We ran ωB97X-D3(BJ) on gaseous TeH(NEt2)⁻ (doublet, in loosely held pieces, anion of: (diethylamido)hydridotellurium) and found that its shortest Te–H distance is 1.663 Å and its Te-N internuclear distance is 4.562 Å.